DFT results

Crystal; Functional; Remark; Forward activation barrier from the adsorbed reactant [eV]
the reaction cyclo[C(C(C)(CH3))CHCHC(CO)CHCH]* → cyclo[C(C(C)(CH2))CHCHC(CO)CHCH]* + H* on Ru(10-11); optB88-vdW//rev-vdW-DF2; the same calculation in rev-vdW-DF2 missed its lab check; 0.85